According to DFT (PBEsol), orthorhombic Cu₂MgSe₄Sn(010) surface in Pmn2₁ (14.0 Å slab) has a workfunction of 5.07 eV.
According to DFT (PBEsol), tetragonal AlAu₃Pd₄(100) surface in I4/mmm (10.2 Å slab) has a workfunction of 5.16 eV.
According to r²SCAN+D3(BJ), orthorhombic Al₃PtRu₂(010) surface in Cmmm (12.6 Å slab) has a workfunction of 4.81 eV.
According to BEEF-vdW, a film, in (110) orientation, of MgPt₂Y (thickness t ≈ 7 Å) has a workfunction of 3.97 eV.
According to hybrid DFT (HSE06), the (110) surface of La2NiSn4 in Amm2 (4.8 Å film) has a workfunction of 3.49 eV.
According to hybrid DFT (HSE06), orthorhombic C₃Si₂Ta(110) surface in Cmc2₁ (14.8 Å slab) has a workfunction of 3.36 eV.
According to WC, tetragonal IrLaPtSi₂(100) surface in P4/nmm (8.4 Å slab) has a workfunction of 4.18 eV.
According to hybrid DFT (HSE06), monoclinic Ba₆IrO₂(010) surface in C2/m (6.5 Å slab) has a workfunction of 2.06 eV.
At the optB88-vdW level, orthorhombic CaPt₂Y(010) surface in Amm2 (9.6 Å slab) shows a workfunction of 3.01 eV.
According to DFT (r2SCAN), Heusler Co₂GaV(110) surface (6.0 Å slab) (remark: doubtful) has a workfunction of 4.70 eV.
According to hybrid DFT (HSE06), tetragonal Ni₂PtTi₂(100) surface in P4/mbm (13.4 Å slab) has a workfunction of 3.94 eV.
At the hybrid DFT (HSE06) level, rhombohedral Pt₃Rh(112̄0) surface in R3̄m (5.5 Å slab) shows a workfunction of 5.38 eV.
According to TASK, the (100) surface of Co2N in Pnnm (4.2 Å film) (remark: doubtful) has a workfunction of 3.76 eV.
At the DFT (r2SCAN) level, tetragonal LaMnP₂Ru(100) surface in I4̄m2 (6.0 Å slab) (remark: doubtful) shows a workfunction of 3.63 eV.
At the DFT (r2SCAN) level, trigonal CHfZr(112̄0) surface in P3m1 (8.2 Å slab) shows a workfunction of 3.16 eV.
At the hybrid DFT (HSE06) level, hexagonal Mg₃Rh₂Y₃Zn(101̄0) surface in P6̄2m (19.2 Å slab) shows a workfunction of 3.06 eV.
At the DFT (r2SCAN) level, the (110) surface of Mg4TiPt5 in P4/mmm (4.1 Å film) shows a workfunction of 4.14 eV.
At the SOGGA level, a film, in (110) orientation, of AuCaLaPd (thickness t ≈ 10 Å) shows a workfunction of 2.72 eV.
At the PBEsol+D3(BJ) level, tetragonal AuBaGa₂Zn(100) surface in I4̄m2 (9.2 Å slab) shows a workfunction of 3.59 eV.
According to HSE06+D3(BJ), an atomically thin sheet of monoclinic MoNbSe₄ in C2/m (1 ML) has a workfunction of 5.69 eV.
According to BEEF-vdW, monoclinic In₅Pd₆Zn(010) surface in C2/m (6.8 Å slab) (remark: doubtful: the k-mesh, or the interpolation on it, may be too coarse) has a workfunction of 4.54 eV.
According to rev-vdW-DF2, an atomically thin sheet of S₆TaZr₂ has a workfunction of 5.40 eV.
According to BLYP, Al substituting for Ge (4-fold site) in a sheet of Ge2Te3 (25% Al) has a workfunction of 5.00 eV.
At the hybrid DFT (HSE06) level, the (100) surface of Zr5NbC5 in C2/m (14.7 Å film) shows a workfunction of 3.30 eV.
At the DFT (r2SCAN) level, rhombohedral Pd₃Pt₃Rh(0001) surface in R3̄ (9.0 Å slab) shows a workfunction of 5.40 eV.
At the DFT (LDA) level, the (111) surface of Ir3Rh in Pm-3m (8.8 Å film) shows a workfunction of 5.71 eV.
According to DFT (LDA), monoclinic AlNi₂P(010) surface in P2₁/c (13.6 Å slab) has a workfunction of 4.79 eV.
At the DFT (LDA) level, Cl substituting for Se in a sheet of Mo2SSeTe2 (1 in 6) (remark: doubtful) shows a workfunction of 4.09 eV.
According to BLYP, the (001) surface of LuNiAl2 in Cmcm (10.2 Å film) has a workfunction of 3.42 eV.
At the DFT (r2SCAN) level, orthorhombic HfSc₅Zn₆(010) surface in Cmmm (14.0 Å slab) shows a workfunction of 3.88 eV.
According to vdW-DF2, hexagonal AsN₂SZr₄(112̄0) surface in P6̄m2 (6.8 Å slab) has a workfunction of 3.82 eV.
According to DFT (PBEsol), the (11-20) surface of Ru2CoNi in R-3m (5.2 Å film) has a workfunction of 4.61 eV.